BaMg6In2 (P4/mmm, #123) by PBEsol → ΔHf -0.2 eV per atom
Sr6SnGeNF (F-43m, #216) by HSE06 → calculated bandgap energy 0.4 eV
MgHgZn2Te4 (I-4) by PET-OMat-S (machine-learned potential) → elastic stiffness coefficient c44 23.34 GPa, Voigt-Reuss-Hill Poisson ratio ν_VRH 0.302, longitudinal sound velocity vl (polycrystalline) 3.292 km s⁻¹, polycrystalline transverse sound velocity 1.752 km s⁻¹, elastic Debye temperature θD 182.8 K
Ti6Al2C (Fm-3m, #225) by r2SCAN → volume per atom 15 Å³/atom
NaLuPoTe (R-3m, #166), superlattice period 2 + 2 by r2SCAN → static k value 15
ordered Ga0.5Al0.5P0.5As0.5 (R3m, #160), at the lattice parameters of InAlPAs by HSE06 → calculated bandgap energy 1.4 eV
SrPb4S5 (Immm) by PBEsol → ΔHf -0.9 eV per atom
RuNiCuGa (F-43m, #216) by HSE06 → bulk modulus B0 200 GPa
NbCuRhAl (P4mm, #99) by WC → DOS within ~0.2 eV of EF 0.635 states/eV per atom, mean Fermi speed 3.935 10⁵ m/s
AcLaTl2Se2S2 (P2/m, #10) by PBEsol → hole eff. mass (directional harmonic avg.) 0.331 m₀, polycrystalline shear modulus in the Voigt-Reuss-Hill approximation 20.68 GPa, isotropic Young's modulus in the Voigt–Reuss–Hill (VRH) scheme 53.10 GPa, Γ-point frequency of the computational cell's topmost phonon branch 222.8 1/cm, formation energy referenced to the P2/m phases of AcLaTl2Se4 and AcLaTl2S4 3.705 meV atom⁻¹, Voigt-Reuss-Hill Poisson ratio ν_VRH 0.284
ordered Sr0.5Ca0.5YAu2Zn2 (C2/m, #12), ε_biax = -1.2% in the (001) plane by HSE06 → volume per atom 22 Å³/atom
CsSnBr3 (R-3c) by PBEsol → ΔHf -1.4 eV per atom